Simulation summary

crystal  case  theory  remark  ΔBE(O 1s) relative to the O mean in the defect-free film [eV]
amorphous InGaZnO4 (cooled at 270 K/ps)  O atom (neighbours In at 2.03 Å (which has 5 O), In at 2.15 Å (5 O), In at 2.28 Å (6 O)), defect-free, quenched sample 8  r2SCAN ΔSCF  not checked against measurements; a learned potential made the glass  -0.20